Computed values

GGA-PBEsol predicts that Co₃Fe₂Ga [P4/mmm] (+3% (100) biaxial strain) has a near-Fermi-level density of states (DOS, window half-width ≈ 0.2 eV) of 0.524 states/eV per atom, a spin polarisation near the Fermi level of -30.04 %, a highest spin magnetic moment among all atomic sites of 2.740 Bohr magnetons and an average in-plane stress (tensile positive) of 7.263 GPa. PET-OMAD-S+D3(BJ) (machine-learned potential) predicts that defect chalcopyrite CdGa₂Te₄ [I4̄] (+2% biaxial strain in (100), no Poisson relaxation) has a strain energy E_s of 5.838 meV atom⁻¹ and an average in-plane stress (tensile positive) of 1.480 GPa. HSE06@PBE predicts that WMo3O12 [Pm] has a computed direct gap E_g,dir of 3.861 eV. WC predicts that BCd₃N₃ [P4/mmm] (+1% strain applied along the [100] axis) has a near-Fermi-level density of states (DOS, window half-width ≈ 0.2 eV) of 0.084 states/eV per atom, a strain energy E_s of 0.604 meV atom⁻¹ and a tension-positive uniaxial stress of 1.463 GPa. GGA-PBEsol gives IrMg₃ [P6₃/mmc] (+3% (0001) biaxial strain) a strain along the (0001) plane normal of -1.122 %. DFT-LDA gives AsGa₂N [R3m] a near-Fermi-level density of states (DOS, window half-width ≈ 0.2 eV) of 0.133 states/eV per atom. GGA-PBE gives scotlandite (O₃PbS) (-1% strain applied along the [001] axis) a computed energy band gap of 3.4 eV. GGA-PBEsol gives ordered EuCd₀.₅Zn₀.₅ [P4/mmm] a V/N of 26 Å3/atom. r2SCAN meta-GGA predicts that CoNiSi₄ [R3̄m] (at 1.5 gigapascals) has a near-Fermi-level density of states (DOS, window half-width ≈ 0.2 eV) of 0.165 states/eV per atom. DFT-LDA predicts that Au₃Co₂In₃ [P3m1] (+1.5% strain applied along the [0001] axis) has a total magnetic moment per atom of 0.3 μB per atom. revPBE gives Co₂NiS₄ [C2/m] a θ_D from elastic constants of 407.3 K. Experimentally, unstrained CuNbO3 (phase not stated) has a band gap of 2.0 eV (approximate). HSE06 hybrid DFT predicts that CuNbO3 [R-3c] (+1% biaxial strain in the (0001) plane) has a computed energy band gap of 1.4 eV.